## KTlSn2Br6 (R3, No. 146)
SOGGA results
minimum optical phonon frequency ω_min at the Γ point (imaginary modes negative): 33.25 1/cm

## YVSe4 (I4_1/a, No. 88)
HLE17 results
hole effective mass (harmonic mean over directions): 1.158 m0

## GaNbF6 (Fm-3m, No. 225)
AM05 results
ΔH_f: -2.81 eV atom⁻¹

## BSCl (P2_1/m, No. 11)
GW (G0W0@PBE) results
calculated bandgap: 4.35 eV

## Cs3TlF4 (R3m, No. 160)
GGA-PBEsol results
low-frequency dielectric constant: 8.9

## Ti4TaAg3 (P4/mmm, No. 123)
r2SCAN+rVV10 results
mean density of states in a window of roughly ±0.2 eV centred on E_F: 1.065 states/eV per atom

## SiC (Imm2), +2.25% biaxial strain in the (010) plane, other dimensions held
GFN1-xTB (tight binding) results
E(ε) − E(0): 16.33 meV per atom
average in-plane stress (tensile positive): 9.550 GPa

## VCuZn6 (P4/mmm)
GGA-PBEsol results
bulk modulus B_0: 124 GPa

## HfSnGe2O8 (P2/m, No. 10)
PET-OMat-S (machine-learned potential) results
minimum optical phonon frequency ω_min at the Γ point (imaginary modes negative): 94.03 1/cm
directionally averaged lattice thermal conductivity κ_L at room temperature: 13.79 W/m·K
direction-averaged lattice contribution to the thermal conductivity at room temperature with every element isotopically pure: 14.00 W/m·K

## LaFCl2 (C2/c, No. 15)
HSE results
V/N: 24.2 Å³ per atom

## Ba2Sb2O7 (Imma, No. 74)
HSE results
calculated bandgap: 2.86 eV

## LuNbS2O2 (C2, No. 5)
SCAN+rVV10 results
remark: doubtful: it includes the strain energy of another functional's geometry
ΔH_f: -2.38 eV atom⁻¹

## Tl4GeSb2Te (I-42m, No. 121)
GGA-PBEsol results
ΔH_f: 0.14 eV atom⁻¹

## Ca4N2HI (R-3m, No. 166)
HSE results
bulk modulus B_0: 54 GPa

## HfCoGe2 (P4/nmm)
GGA-PBEsol results
bulk modulus B_0: 145 GPa

## Sn2TiS3Se3 (P3m1, No. 156), at a pressure of 2 GPa
r2SCAN+D3(BJ) results
unit-cell edge length a: 3.635 Å
lattice parameter c: 17.37 Å
crystal density: 5.166 g/cm^3
mean distance to the closest neighbouring atom: 2.567 Å
⟨d_NN⟩ (Ti site, 6-fold coordination): 2.515 Å